Within SCAN+rVV10, Co2IrNi3GeSi5 in Pmm2 (remark: doubtful: it includes the strain energy of another functional's geometry) is found to have an energy of mixing from Co3Ni3GeSi5 and Ir3Ni3GeSi5 in the Pmm2 structure of 30.36 meV/atom.